{"compound": "β-Si3N4", "space_group": "P63/m", "system": "Ge on Si's site next to Si on N's site, charge +2, spin 1/2, on the N site with 3 Si at a mean 1.74 Å, about Cs symmetry, nucleus: N with 3 Si at 1.72 to 1.79 Å, 2.5 Å from the atom with the most spin, mean of 2 alike", "method": "DD-PBE0 on HSE06 geometries", "¹⁴N isotropic hyperfine coupling constant [MHz]": 10.1, "dipolar hyperfine coupling T of ¹⁴N (A∥ = A_iso + 2T) [MHz]": 1.84, "e²Qq/h (¹⁴N) [MHz]": -1.29, "Voronoi spin population of the atom [electrons]": 0.038}
{"compound": "wurtzite GaN", "space_group": "P63mc", "system": "Cd on Ga's site next to Sc on Ga's site, charge 0, spin 1/2, about Cs symmetry, nucleus: N with 3 Ga at 1.95 Å and 1 Cd at 2.28 Å, with the most spin", "method": "HSE06", "¹⁴N isotropic hyperfine coupling constant [MHz]": 21.8, "dipolar hyperfine coupling T of ¹⁴N (A∥ = A_iso + 2T) [MHz]": 28.1, "e²Qq/h (¹⁴N) [MHz]": 3.89, "η": 0.01, "Voronoi spin population of the atom [electrons]": 0.583, "s-orbital spin population in the atom's PAW sphere [electrons]": 0.015}
{"compound": "ordered Hf0.5Zr0.5O2", "space_group": "Pc", "system": "complex of tungsten on the hafnium site and nitrogen on the oxygen site (W_Hf–N_O), polar orthorhombic phase, Hf and Zr in alternate (001) planes, charge 0, spin 1/2, on the O site with 2 Hf and 1 Zr at a mean 2.11 Å, about C1 symmetry, nucleus: N with 1 W at 1.77 Å, 1 Hf at 2.26 Å and 1 Zr at 2.33 Å, part of the defect, 1.77 Å from the atom with the most spin", "method": "HSE06", "¹⁴N isotropic hyperfine coupling constant [MHz]": -4.05, "dipolar hyperfine coupling T of ¹⁴N (A∥ = A_iso + 2T) [MHz]": 1.57, "e²Qq/h (¹⁴N) [MHz]": -1.86, "η": 0.32, "Voronoi spin population of the atom [electrons]": -0.045, "s-orbital spin population in the atom's PAW sphere [electrons]": -0.002}
{"compound": "zinc-blende GaP", "space_group": "F-43m", "system": "N on P's site next to a vacancy of Ga, charge -1, spin 1, about C3v symmetry, nucleus: N with 3 Ga at 1.91 Å, part of the defect, 4.12 Å from the atom with the most spin", "method": "HSE06", "¹⁴N isotropic hyperfine coupling constant [MHz]": -0.39, "dipolar hyperfine coupling T of ¹⁴N (A∥ = A_iso + 2T) [MHz]": -0.01, "e²Qq/h (¹⁴N) [MHz]": -3.39, "η": 0.00, "Voronoi spin population of the atom [electrons]": 0.004, "p-projected spin magnetization within the atom's PAW sphere [electrons]": 0.002}
{"compound": "hexagonal La2O3", "system": "complex of nitrogen on the oxygen site and hafnium on the lanthanum site (N_O–Hf_La), charge +1, spin 1/2, on the O site with 6 La at a mean 2.73 Å, about C1 symmetry, nucleus: N with 1 Hf at 2.32 Å, 1 O at 2.63 Å and 5 La at 2.65 to 3.28 Å, part of the defect and with the most spin", "method": "HSE06", "remark": "this charge is never the stable one", "¹⁴N isotropic hyperfine coupling constant [MHz]": 17.0, "dipolar hyperfine coupling T of ¹⁴N (A∥ = A_iso + 2T) [MHz]": 35.7, "e²Qq/h (¹⁴N) [MHz]": 5.67, "η": 0.17, "Voronoi spin population of the atom [electrons]": 0.852, "s-orbital spin population in the atom's PAW sphere [electrons]": 0.017}
{"compound": "wurtzite AlN", "space_group": "P6_3mc", "system": "complex of zirconium on the aluminum site and oxygen on the nitrogen site (Zr_Al–O_N), charge -1, spin 1/2, about Cs symmetry, nucleus: N with 4 Al at 1.89 to 1.92 Å, 3.51 Å from the atom with the most spin, mean of 2 alike", "method": "r²SCAN on HSE06 geometries", "remark": "in a test radical the isotropic part was over 25% off the all-electron value", "¹⁴N isotropic hyperfine coupling constant [MHz]": 10.9, "dipolar hyperfine coupling T of ¹⁴N (A∥ = A_iso + 2T) [MHz]": 0.84}
{"compound": "zinc blende BN", "system": "complex of a boron vacancy defect and oxygen on the nitrogen site (v_B–O_N), charge 0, spin 1, about C3v symmetry, nucleus: N with 4 B at 1.56 to 1.58 Å, 2.46 Å from the atom with the most spin, mean of 3 alike", "method": "r²SCAN on HSE06 geometries", "remark": "in a test radical the isotropic part was over 25% off the all-electron value", "¹⁴N isotropic hyperfine coupling constant [MHz]": 3.23, "dipolar hyperfine coupling T of ¹⁴N (A∥ = A_iso + 2T) [MHz]": 1.14}
{"compound": "theta-Al2O3", "space_group": "C2/m", "system": "N on O's site next to interstitial H, charge +1, spin 1/2, on the O site with 3 Al at a mean 1.79 Å, about C1 symmetry, nucleus: N with 3 Al at 1.82 to 1.91 Å, part of the defect and with the most spin", "method": "r²SCAN on HSE06 geometries", "remark": "this charge is never the stable one; in a test radical the isotropic part was over 25% off the all-electron value", "¹⁴N isotropic hyperfine coupling constant [MHz]": 48.8, "dipolar hyperfine coupling T of ¹⁴N (A∥ = A_iso + 2T) [MHz]": 39.8}
{"compound": "monoclinic Ga2O3", "system": "complex of sulfur on the oxygen site and nitrogen on the oxygen site (S_O–N_O), charge 0, spin 1/2, on the O site with 3 Ga at a mean 1.91 Å and the O site with 3 Ga at a mean 1.87 Å, about C1 symmetry, nucleus: N with 3 Ga at 1.86 to 1.94 Å, part of the defect and with the most spin", "method": "PBEsol on HSE06 geometries", "remark": "this charge is never the stable one", "¹⁴N isotropic hyperfine coupling constant [MHz]": 24.5, "dipolar hyperfine coupling T of ¹⁴N (A∥ = A_iso + 2T) [MHz]": 36.1, "e²Qq/h (¹⁴N) [MHz]": 3.28, "Voronoi spin population of the atom [electrons]": 0.768}
{"compound": "cubic InP", "space_group": "F-43m", "system": "complex of a hydrogen interstitial and nitrogen on the phosphorus site (H_i–N_P), charge 0, spin 1/2, about C3v symmetry, nucleus: N with 1 H at 1.03 Å and 3 In at 2.23 Å, part of the defect, 3.35 Å from the atom with the most spin", "method": "r²SCAN on HSE06 geometries", "remark": "in a test radical the isotropic part was over 25% off the all-electron value", "¹⁴N isotropic hyperfine coupling constant [MHz]": 54.4, "dipolar hyperfine coupling T of ¹⁴N (A∥ = A_iso + 2T) [MHz]": 3.46}
{"compound": "wurtzite ZnO", "space_group": "P63mc", "system": "Li on Zn's site next to N on O's site, charge -1, spin 1/2, about C3v symmetry, nucleus: N with 3 Zn at 1.92 to 1.93 Å and 1 Li at 2.32 Å, part of the defect and with the most spin", "method": "HSE06", "¹⁴N isotropic hyperfine coupling constant [MHz]": 27.1, "dipolar hyperfine coupling T of ¹⁴N (A∥ = A_iso + 2T) [MHz]": 37.8, "e²Qq/h (¹⁴N) [MHz]": 5.37, "η": 0.00, "Voronoi spin population of the atom [electrons]": 0.844, "s-orbital spin population in the atom's PAW sphere [electrons]": 0.020}
{"compound": "MgO", "space_group": "Fm-3m", "system": "complex of sodium on the magnesium site and nitrogen on the oxygen site (Na_Mg–N_O), charge +1, spin 1/2, about Cs symmetry, nucleus: N with 1 O at 1.46 Å, 4 Mg at 1.96 to 2.38 Å and 1 Na at 2.70 Å, part of the defect and with the most spin", "method": "r²SCAN on HSE06 geometries", "remark": "this charge is never the stable one; in a test radical the isotropic part was over 25% off the all-electron value", "¹⁴N isotropic hyperfine coupling constant [MHz]": 45.9, "dipolar hyperfine coupling T of ¹⁴N (A∥ = A_iso + 2T) [MHz]": 38.5}
{"compound": "α-quartz GeO2", "space_group": "P3121", "system": "N on O's site next to N on O's site, charge -1, spin 1/2, about C1 symmetry, nucleus: N with 2 Ge at 1.81 Å, part of the defect and with the most spin", "method": "PBEsol on HSE06 geometries", "remark": "this charge is never the stable one", "¹⁴N isotropic hyperfine coupling constant [MHz]": 17.6, "dipolar hyperfine coupling T of ¹⁴N (A∥ = A_iso + 2T) [MHz]": 33.9, "e²Qq/h (¹⁴N) [MHz]": -3.27, "Voronoi spin population of the atom [electrons]": 0.738}
{"compound": "rutile SnO2", "space_group": "P42/mnm", "system": "N on O's site next to Sb on Sn's site, charge +1, spin 1/2, about Cs symmetry, nucleus: N with 1 Sb at 2.07 Å and 2 Sn at 2.14 Å, part of the defect and with the most spin", "method": "HSE06", "¹⁴N isotropic hyperfine coupling constant [MHz]": 31.8, "dipolar hyperfine coupling T of ¹⁴N (A∥ = A_iso + 2T) [MHz]": 41.6, "e²Qq/h (¹⁴N) [MHz]": 3.99, "η": 0.45, "Voronoi spin population of the atom [electrons]": 0.933, "s-orbital spin population in the atom's PAW sphere [electrons]": 0.023}
{"compound": "Si2N2O", "space_group": "Cmc2_1", "system": "nickel on the silicon site (Ni_Si), charge 0, spin 2, about C1 symmetry, nucleus: N with 2 Si at 1.75 to 1.76 Å and 1 Ni at 1.90 Å, 1.9 Å from the atom with the most spin", "method": "HSE06", "¹⁴N isotropic hyperfine coupling constant [MHz]": 15.2, "dipolar hyperfine coupling T of ¹⁴N (A∥ = A_iso + 2T) [MHz]": 7.92, "e²Qq/h (¹⁴N) [MHz]": 3.96, "η": 0.20, "Voronoi spin population of the atom [electrons]": 0.855, "s-orbital spin population in the atom's PAW sphere [electrons]": 0.030}
{"compound": "monoclinic ZrO2", "space_group": "P2_1/c", "system": "complex of niobium on the zirconium site and nitrogen on the oxygen site (Nb_Zr–N_O), charge +1, spin 1/2, on the O site with 3 Zr at a mean 2.09 Å, about C1 symmetry, nucleus: N with 1 Nb at 2.02 Å and 2 Zr at 2.19 to 2.25 Å, part of the defect and with the most spin", "method": "HSE06", "remark": "this charge is never the stable one", "¹⁴N isotropic hyperfine coupling constant [MHz]": 18.7, "dipolar hyperfine coupling T of ¹⁴N (A∥ = A_iso + 2T) [MHz]": 36.1, "e²Qq/h (¹⁴N) [MHz]": 6.05, "η": 0.19, "Voronoi spin population of the atom [electrons]": 0.842, "s-orbital spin population in the atom's PAW sphere [electrons]": 0.017}